We ran PBE0-D3(BJ)//ωB97X-D3(BJ) on the gas-phase reaction SiCl3(CH2CH2CH3) + Si(NH2)4 → Si(NH2)3(NHSiCl2(CH2CH2CH3)) + HCl (second reactant: a molecular model of an amino group; surface modeled: silicon nitride) (remark: not checked against measurements) and found that its H(TS) − ΣH(isolated starting reactants) at 298 K for step 1 of 2 on the singlet path is 17.8 kJ mol⁻¹.

We ran CCSD(T)//ωB97X-D3(BJ) on dissociative ionization of gaseous TeOBr₂ into TeOBr + Br⁺ + 2 e⁻ by electron impact (remark: not checked against measurements) and found that its thermochemical reaction threshold ΔE(0 K) is 13.74 eV.

When an O atom (bonded to 3 W at 2.05 to 2.19 Å and 1 Hf at 2.06 Å; 1.3 Å outside the electrode's outer plane) in a stack of monoclinic HfO2(010) between W(110) electrodes is calculated with PBEsol ΔSCF on r2SCAN geometries (remark: atoms' shifts narrowly missed their lab check; one small model of the interface; the shift's zero is unsure by a few tenths of an eV), the ΔBE(O 1s) vs. the mean in monoclinic HfO₂(010) at 3–5.5 Å from the metal is 0.40 eV, the initial-state O 1s CLS vs. the mean line in m-HfO₂(010) 3–5.5 Å from the metal is 0.95 eV and the final-state contribution to the O 1s core-level shift relative to the mean line 3 to 5.5 Å from the metal in monoclinic HfO₂(010) is -0.55 eV.

When a C atom (in CH3Ga; bonded to 3 H and Ga) of reacted GaMe3 (split into CH3Ga (on Ni and Si) and 2 × CH3 (on Si)) on pristine NiSi(010) in the Pnma setting with b as the smallest lattice parameter (coverage 0.89 per nm²) is calculated with r2SCAN+rVV10 (remark: the thin slab distorts; the surface is metastable, as it has a lower form; other products may be lower), the bond length d(C-H) is 1.09 Å, the bond length d(C-Ga) is 1.97 Å and the vertical distance above the highest heavy atom of the adsorbate-free surface is 3.5 Å.

We ran HSE06 (relaxed in HSE06) on the nitrogen-on-oxygen substitutional defect in amorphous indium-gallium-zinc oxide (In:Ga:Zn molar ratio of 1:3:2) (at an O site originally bonded to Ga at 1.82 Å, Ga at 1.88 Å, Zn at 1.94 Å) (remark: a learned potential made the glass; not checked against measurements, and a related check on crystals missed; one site in one model) and found that its ΔE for filling V_O with ½N₂ (q = 0 → -1, E_F = E_CBM, negative if favorable) is 0.01 eV and its ΔE for filling V_O with ½N₂ (q = +2 → -1, E_F = E_CBM, negative if favorable) is -1.40 eV.

We ran PBEsol on Pbcn-phase HfO₂ with In substituting 18.8% of the cations, compensated by O vacancies at 4.69% of O sites (stress-free, one quasi-random Hf26In6O61 cell) (remark: not checked against measurements) and found that its energy relative to the polar o-phase (Pca2_1) is 93.7 meV per formula unit.

When the gas-phase dissociation TiCp(OMe)2⁺ → Ti(OMe)2 + Cp⁺ is calculated with ωB97M-V//ωB97X-D3(BJ) (remark: not checked against measurements), the dissociation energy at 0 K is 5.83 eV.

We ran r2SCAN on a Ga atom (neighbours O at 1.85, 1.88, 1.92, 1.92 and 2.09 Å; nearest metal Ga at 2.88 Å; 4.54 Å from the defect) at an O vacancy (charge +1; the missing O was bonded to 2 Ga; nearest metals Ga at 1.7 Å, Ga at 1.9 Å, Ga at 3.0 Å, Ga at 3.5 Å and Ga at 3.6 Å) in amorphous Ga2O3 (remark: a learned potential made the glass; this form is never the stable one in HSE06) and found that its s contribution to the local spin moment in the PAW sphere is 0.001 electrons, its p-electron spin moment of the atom within its PAW sphere is 0.000 electrons and its on-site d spin population (PAW sphere) is 0.001 electrons.

We ran PBEsol ΔSCF on HSE06 geometries on a Zn atom (bonded to 3 O at 1.86 to 2.05 Å; 2.5 Å from the defect's centre; 1.9 Å into the amorphous In3GaZn2O8 from the interface) at an O vacancy with added F (charge +1; 2.6 Å into the amorphous In3GaZn2O8 from the interface) in a stack of amorphous Al₂O₃/amorphous In₃GaZn₂O₈ heterostructure (remark: atoms' shifts narrowly missed their lab check; one small model of the interface) and found that its Zn 2p binding energy shift relative to the average inside the defect-free amorphous In₃GaZn₂O₈ is 0.70 eV, its zinc 2p chemical shift excluding final-state screening, referred to the average photoemission line inside the amorphous In₃GaZn₂O₈ film without the defect is 0.62 eV and its Zn 2p final-state shift, referenced to the mean peak position in the interior of the pristine amorphous In₃GaZn₂O₈ is 0.08 eV.

When one Zn atom in Cu(111) (substitutional site, top surface layer) is calculated with RPBE on rescaled rev-vdW-DF2 geometries (remark: the same calculation in rev-vdW-DF2 missed its lab check on pure metals), the E_sub (Zn replacing Cu, solid Zn and Cu as references) is -0.41 eV and the energy of segregation from the corresponding site 4.1 Å deep to this site (negative if favorable) is -0.20 eV.

We ran LAK on r2SCAN geometries on an O atom (bonded to 2 In and 2 Zn; 2.80 Å from the defect) at an O vacancy (charge +2; the missing O was bonded to 1 In and 4 Zn; nearest metals Zn at 2.0 Å, Zn at 2.0 Å, In at 2.3 Å, Zn at 2.8 Å and Zn at 2.9 Å) in a-InZnO (In:Zn = 1:3) (remark: such values missed their lab check; a learned potential made the glass) and found that its ¹⁷O quadrupole coupling C_Q (eQV_zz/h) is 2.27 MHz.

When an In atom (bonded to 5 O and 1 H; to 5 O without the defect; 2.21 Å from the defect) at interstitial H (charge -1; as H on metal; nearest metals Zn at 1.7 Å, In at 2.2 Å, In at 2.2 Å, Ga at 2.9 Å and In at 3.3 Å) in low-density amorphous InGaZnO₄ (4.75 g/cm³) is calculated with r2SCAN (remark: such values missed their lab check, which had only other elements; a learned potential made the glass; usually not the lowest form at this charge; includes a lasting rearrangement of the glass), the ¹¹⁵In quadrupolar coupling constant C_Q is -227 MHz and the electric field gradient asymmetry parameter is 0.42.

When a two-atom system of uncharged He and Bi in free space (lowest electronic state found, head-on collision, by centre-of-mass energy) is calculated with scalar-relativistic Hartree-Fock (remark: not checked against measurements; lacks spin-orbit coupling, which matters here), the minimum interatomic separation R_min in a collision at 1 eV is 2.223 Å, the minimum interatomic separation R_min in a collision at 3 eV is 1.802 Å, the minimum interatomic separation R_min in a collision at 10 eV is 1.299 Å, the minimum interatomic separation R_min in a collision at 30 eV is 1.008 Å, the minimum interatomic separation R_min in a collision at 100 eV is 0.725 Å and the minimum interatomic separation R_min in a collision at 300 eV is 0.501 Å.

When the aqueous cleavage of the Ga-P bond of Ga(OH)2(H2O)-PH2 (a cluster model of GaP) by H3PO4 (3 further explicit waters, etchant at 1 mol/L, a path on which the metal first binds the new group) is calculated with ωB97M-V/C-PCM//B3LYP-D4 (remark: this method missed its lab check; the change with temperature is unreliable; the metal has fewer neighbors than in many solids, so may react far more easily than its film; the metal may hold too few waters; ωB97M-V's barriers on metals are below measured ones), the log10 of the per-bond transition state theory rate in s⁻¹ at 80 °C in 1 M etchant is 0.2 and the log10 of the per-bond transition state theory rate in s⁻¹ at 160 °C in 1 M etchant is 2.5.

When a Cl atom (bonded to Si of the surface; Cl-surface Si 2.07 Å) of reacted Cl2 (split into 2 × Cl (on Si)) on Si(100)-(2×1), with one Cl on each dimer atom (coverage 0.85 per nm²) is calculated with r2SCAN ΔSCF on r2SCAN+rVV10 geometries (remark: other products may be lower), the binding energy E_b of the chlorine 2p3/2 level with respect to the vacuum level of the surface without adsorbates (calibrated to one measured line) is 204.94 eV.

We ran r2SCAN+rVV10 on the reaction In(C2H5)2* + F* + C2H6(g) → In(C2H5)3* + HF(g) at a top In atom (originally bonded to 3 O and 3 F) on fluorine-terminated bixbyite-type In₂O₃(111) with a F surface density of 3.4 nm⁻² (1.78 nm² cell) (remark: not checked against measurements; a state may be metastable) and found that its ligand-uptake reaction energy is 2.45 eV.